| crystal | symmetry | theory | remark | harmonic average of the effective mass of holes over crystal directions [m0] |
|---|---|---|---|---|
| cubic AlLaO3 | Pm-3m | rSCAN | doubtful | 0.910 |
| HfSi2Ge3 | P3m1 | GGA-PBE | doubtful: the gap is so narrow that the bands may be inverted | 0.257 |
| Li8SnO6 | R-3 | SCAN | doubtful | 2.018 |
| LaInOTe | R3m | GGA-PBEsol | - | 0.393 |